Simulation summary

With DD-r2SCAN, we obtain for Zn$_{\mathrm{Al}}$-Si$_{\mathrm{Al}}$ in sapphire (Al$_2$O$_3$) (most stable configuration of each charge state) (remark: the supercell may bias an open shell's anisotropy; not checked against measurements) a lowest principal value of the elastic dipole tensor for q = +1, E$_F$ = E$_{VBM}$ (positive = expansive) of -3.1 eV, an elastic dipole P$_{mid}$ (intermediate eigenvalue, positive for outward expansion of the crystal), charge +1, E$_F$ = VBM of 0.7 eV and a P$_{max}$(q = +1, E$_F$ = E$_{VBM}$), largest eigenvalue of the elastic dipole tensor (positive = expansion) of 8.3 eV.